Computed values

- an O vacancy with added 2 H near the interface of amorphous Al2O3 on bixbyite In2O3(001), 4.7 Å into the bixbyite In2O3 from interface 1: r2SCAN (remark: one site in one model; the passivant doesn't stay bonded at the defect; not checked against measurements) binding energy (positive if bound) relative to 2 free H atoms (Fermi level at the VBM of bixbyite In2O3) 7.64 eV, binding energy (positive if bound) relative to 2 free H atoms (Fermi level at mid-gap of bixbyite In2O3) 5.98 eV
- RuCp2 adsorbed on Ru(10-15) precovered with 1.8 (Cp) per nm², 1.69 nm² cell: optB88-vdW//rev-vdW-DF2 (remark: the same calculation in rev-vdW-DF2 missed its lab check on clean surfaces; an adsorbed state may be short-lived; it binds differently on the clean surface) shift in adsorption energy vs. the clean surface (positive if weaker) 1.28 eV
- H interstitial in amorphous In-Ga-Zn-O (In:Ga:Zn = 4:1:1), mean over samples: HISS + transition-state theory with r²SCAN prefactors (remark: a learned potential made the glass; the activation energy is too high, to judge by measurements) activation energy for defect diffusion (charge +1, 100–400 °C) 1.50 eV
- Σ = 3 (55-1)/(117) asymmetrical tilt boundary about [1-10] in silicon with the diamond cubic structure: PBEsol (remark: not checked against measurements; may depend on the cell's size) grain boundary energy per unit area 0.427 J m⁻²
- gaseous Se(nPr)Cl: PBE0-D3(BJ) permanent dipole moment 2.41 D, orbital energy of the HOMO -6.47 eV, calculated E$_{gap}$ (HOMO-LUMO) 4.59 eV, zero point energy 251.0 kJ/mol, S⦵(298 K) 363 J/(mol K), strongest infrared absorption peak, harmonic wavenumber 3043 cm^-1
- clean Mo(110), MoO2Cl2 adsorbed on a full inhibitor layer of ethanethiol (bound by EtSH → C2H5S* + ½ H2; 5.9 per nm²), less one molecule per cell,, 1.54 nm² cell, gas at 10 Pa: transition-state theory on rev-vdW-DF2//r²SCAN+rVV10 (remark: not checked against measurements; it binds more strongly between the inhibitors; the adsorbed precursor is ionized, so this holds only at about one per cell; with estimated vibrations) lg θ$_{eq}$ for molecular adsorption at 400 °C, with no reactions considered -6.7
- fluorine at the symmetric [1-10] tilt boundary Σ3 (112) of fcc rhodium, substituting for Rh, 1.41 solute atoms per nm²: PBEsol + Landauer transport (remark: the same calculation in r2SCAN missed its lab check on pure metals' clean boundaries; may not be converged) Δγ$_{GB}$ (specific resistance change from the clean GB) 0.057 fΩ m², areal resistance 0.443 fΩ m², 1 − T̄ (T̄ = mean electron transmission probability) 50.4 %, Landauer conductance divided by cross-sectional area 1.139 ×10¹⁵ S/m²
- amorphous Si3N4 with 4.3 NH2 and 4.3 NH per nm², reaction N-H* + B2H6 → N-B2H5* + H2, 1.16 nm² cell: ωB97M-V//r²SCAN+rVV10 (remark: r2SCAN+rVV10 missed its lab check on barriers; a higher saddle may lie on the way; its edge-sharing tetrahedra may be unusually reactive; one patch of a glass that a learned potential made; other bonds change too; the saddle may be that of another motion; the slab has a lower form) ΔE‡ (from the adsorbed state) 2.09 eV, energy of the transition state with respect to the separated reactants 1.66 eV
- reaction intermediate of TaBr$_5$ + BH$_3$ → TaHBr$_4$ + BH$_2$Br (ligand exchange, gas phase), singlet, with both the old and the new bonds: ωB97X-D3(BJ) separation of the boron and bromine atoms between which the reaction forms a bond 2.10 Å, MBO of the B–Br bond that forms in the reaction 0.75
- gas-phase dissociative ionization e⁻ + nPrCHO → nPr + HCO⁺ + 2 e⁻, parent molecule: butanal: r²SCAN-D4//ωB97X-D3(BJ) thermochemical threshold at 0 K 11.71 eV
- free pair of neutral helium and silicon atoms, lowest electronic state found, the interaction energy over the bare nuclei's repulsion: scalar-relativistic r²SCAN (remark: not checked against measurements) screening function of the repulsive pair potential at 0.05 Å 0.724, screening function of the repulsive pair potential at 0.07 Å 0.651, screening function of the repulsive pair potential at 0.1 Å 0.560, screening function of the repulsive pair potential at 0.125 Å 0.495, screening function of the repulsive pair potential at 0.15 Å 0.438, screening function of the repulsive pair potential at 0.2 Å 0.350
- native oxide of tungsten, modeled as amorphous WO$_3$ with 4.1 OH per nm², reaction butanal → C4H7O* + H* (by C-H scission), 1.46 nm² cell: HSE06-D3(BJ)//r²SCAN+rVV10 (remark: not checked against measurements; one patch of a glass that a learned potential made) E(adsorbed products) − E(separated reactants) -0.57 eV
- bixbyite In$_2$O$_3$ (Ia-3), interstitial silver: HSE06 (remark: a lower state may be missing; less sure for a partly filled d or f shell; the host's gap may be too narrow; this method missed its lab check) (2+/1+) double donor level above the valence band 0.60 eV, (2+/1+) double donor level below the conduction band 2.00 eV
- Σ21 (111) twist grain boundary in fluorite CoSi2: PBEsol (remark: not checked against measurements; may include another fault beside the boundary; a lower structure may exist) work of separation 2.45 J m⁻²
- low-density amorphous InGaZnO$_4$ (5.24 g/cm³), O atom (bonded to 2 Ga and 1 Zn; 3.74 Å from the defect) at an O vacancy holding one H (charge -1; as H on metal; the missing O was bonded to 2 In and 2 Zn; nearest metals In at 1.5 Å, In at 2.1 Å, Zn at 2.5 Å, Zn at 2.6 Å and Ga at 3.9 Å): r2SCAN (remark: such values missed their lab check; a learned potential made the glass; metals trap two of the electrons, and in HSE06 such forms are almost never as stable as charge +1) electric quadrupole coupling constant C_Q of the O-17 nucleus 3.88 MHz, electric field gradient asymmetry parameter 0.42
- ClF3 adsorbed on fluorinated α-Al2O3(0001), with 15.3 bridging F per nm², coverage 0.73 per nm², intact: r²SCAN+rVV10 Bader net charge on the adsorbed molecule or its fragments 0.00 e, vacuum level shift upon adsorption -0.01 eV
- orthorhombic ZrSi$_2$ (Cmcm), zirconium interstitial: RPBE + transition-state theory with r²SCAN vibrations (remark: the same calculation in r2SCAN missed its lab check on diffusion in compounds; a lower path may exist) lg D of the migrating defect in the [010] direction (b axis), D in cm² s⁻¹, 300 °C -34.6
- rhombohedral Sb$_2$Te$_3$ (R-3m), oxygen on the tellurium site, on the 6c site with 3 Sb neighbours at a mean 3.00 Å: DD-RSH-CAM (remark: a lower state may be missing; this method missed its lab check) only stable charge state q 0.00 e
- N_O defect in a-In-Ga-Zn-O with a cation ratio of In:Ga:Zn = 3:2:1, mean over sites: DD-PBE0 (remark: a learned potential made the glass; not checked against measurements, and a related check on crystals missed; a single hole may be bound too weakly) effective correlation energy U_eff 0.06 eV
- hydroxylated (-111) face of monoclinic-phase HfO$_2$ bearing 2.3 terminal and 2.3 bridging OH groups per square nanometer, C atom (in C9H24HfN3; bonded to 3 H and C; one of 3 alike) of the adsorbed product of the step O-H* + Hf(NEtMe)4 → O-Hf(NEtMe)3* + HNEtMe, coverage 0.76 per nm²: PBEsol ΔSCF on r²SCAN+rVV10 geometries (remark: its lab check passed, but had no case like this; the product may have lower forms) BE(C 1s) relative to E$_{vac}$ of the surface prior to adsorption (single-line experimental calibration) 289.96 eV
- HCl adsorbate on the NiAl(110) slab with mixed Al–Ni termination and a pre-existing O adlayer of 8.5 atoms/nm², 0.94 nm² cell: rev-vdW-DF2 Cl–H bond length in the adsorbate 1.30 Å
- free pair of neutral palladium and lead atoms, lowest electronic state found, classical scattering by the repulsive part of the potential, by centre-of-mass energy: scalar-relativistic ωB97M-V (remark: not checked against measurements) momentum-transfer cross section at 100 eV 5.77 Å², momentum-transfer cross section at 300 eV 3.79 Å², momentum-transfer cross section at 1000 eV 2.18 Å², momentum-transfer cross section at 3000 eV 1.22 Å²
- a 5-atom Cu cluster on monolayer 1T-HfS2, lowest form found, unreacted with the surface: r²SCAN+rVV10 (remark: this method missed its lab check) energy released per atom when isolated adatoms aggregate into the cluster (positive if exothermic) -0.21 eV, reaction energy for cluster(N) → cluster(N−1) + isolated adatom, all adsorbed -0.20 eV, formation energy per atom with respect to bulk metal 1.42 eV, binding energy per atom relative to free atoms (positive = bound) 2.71 eV, energy cost of dividing into two surface-bound clusters with 3 and 2 atoms 0.58 eV
- Te(SiMe3)2 adsorbed on bare Cu(111), coverage 0.67 per nm², intact: r²SCAN+rVV10 adsorption-induced deformation energy of the surface 0.05 eV, deformation energy of the adsorbate 0.13 eV, adsorbate-surface interaction energy relative to the deformed fragments -1.74 eV, nonlocal dispersion contribution to the adsorption energy -0.77 eV
- BPSG with an atomic ratio B:P:Si = 3:2:14 (modeled as Si$_{28}$B$_6$P$_4$O$_{75}$), reaction Si-O + HF → Si-F + H-O of one molecule with one Si-O bond, at one 1.61 Å bond picked for a low product, with the attacked Si bonded to 4 O, and the leaving O to 1 B and 1 Si at an angle of 130° to the bond: transition-state theory on r²SCAN+rVV10 (remark: not checked against measurements; the glass is a bond-switching model; no tunnelling or back reaction) lg A at 25 °C (prefactor A in s⁻¹, incl. ZPVE contribution) 13.8, log₁₀ of the elementary-step rate constant in s⁻¹ once the molecule has reached the bond, at 400 °C 2.3, log10 per-bond rate (s⁻¹, equilibrated with 1 bar of gas, 400 °C) -2.7, lg A at 400 °C (prefactor A in s⁻¹, incl. ZPVE contribution) 13.0, log₁₀ of the elementary-step rate constant in s⁻¹ once the molecule has reached the bond, at 900 °C 6.6, log10 per-bond rate (s⁻¹, equilibrated with 1 bar of gas, 900 °C) 0.9
- free pair of neutral palladium and barium atoms, lowest electronic state found, head-on collision, by centre-of-mass energy: scalar-relativistic r²SCAN (remark: not checked against measurements) r$_{min}$ at 1 eV 1.865 Å, r$_{min}$ at 3 eV 1.796 Å, r$_{min}$ at 10 eV 1.651 Å, r$_{min}$ at 30 eV 1.457 Å, r$_{min}$ at 100 eV 1.208 Å, r$_{min}$ at 300 eV 0.979 Å
- α-cristobalite SiO$_2$ (101) with silanol number α$_{OH}$ = 4.9 nm⁻² (single silanols), Br atom (bonded to B; accepting an H bond from O; one of 3 alike) of intact adsorbed BBr3, coverage 0.61 per nm²: HSE06 ΔSCF on r²SCAN+rVV10 geometries (remark: its lab check passed, but had no case like this) BE(Br 3d5/2) relative to E$_{vac}$ of the surface prior to adsorption (single-line experimental calibration) 75.04 eV
- trigonal Ta$_2$N (P-31m), vacancy-mediated tungsten diffusion, on Ta's site, paired with a vacancy of Ta, rich limits set by the pure elements or spontaneous vacancies, ignoring other compounds: PBEsol on r²SCAN geometries (remark: the same calculation in r2SCAN missed its lab check; diffusion in real samples may be far faster) E$_a$ for diffusion, equilibrium c$_v$, Ta-rich 6.38 eV, E$_a$ for diffusion, equilibrium c$_v$, N-rich 4.80 eV
- lanthanum- and cerium-doped Pca2_1 Hf$_{0.5}$Zr$_{0.5}$O$_2$ with the two dopants on 12.5% and 6.25% of the cation sites respectively and 3.12% of the O sites vacant for charge compensation, stress-free, one quasi-random Hf13Zr13La4Ce2O62 cell, single domain, axis 1 the long one and 3 along the polarization as counted from fluorite: LDA (remark: not checked against measurements; the polar phase is strongly distorted) e33 -0.65 C/m², e31 -0.24 C/m², e32 -0.57 C/m², e15 0.19 C/m², e24 0.51 C/m²
- antipolar orthorhombic (Pbca) HfO2 with Al on 6.25% of the cation sites and compensating vacancies on 1.56% of the O sites, with the dopants filling adjacent cation planes in turn, normal to the polar phase's b axis, stress-free, Hf30Al2O63 cell: LDA (remark: not checked against measurements) shortest axis of the pseudocubic unit cell 4.940 Å, median of the three pseudocubic lattice parameters 4.974 Å, longest pseudocubic lattice parameter 5.152 Å
- rhombohedral AlLaO$_3$, complex of interstitial hydrogen and interstitial hydrogen, in its lowest form at each charge: HSE06 (remark: rough, as the host's stress is far from linear; not checked against measurements) algebraically smallest eigenvalue of P$_{ij}$, the elastic dipole tensor, in the 0 charge state (positive if the crystal expands) 0.8 eV, intermediate eigenvalue of the elastic dipole tensor in charge state 0 (positive for lattice expansion) 12.3 eV, largest eigenvalue of the defect force-dipole tensor at charge 0 (positive when the defect expands the lattice) 16.9 eV
- the aqueous cleavage of the Si-N bond of Si(OH)2F-NHSiH3 (a cluster model of silicon nitride) by HF2⁻, 3 further explicit waters, etchant at 1 mol/L, associative path: ωB97M-V/SMD//B3LYP-D4 (remark: this method missed its lab check) Gibbs energy ΔG of the post-reactive complex relative to the reactants at infinite separation (25 °C) -41.8 kJ/mol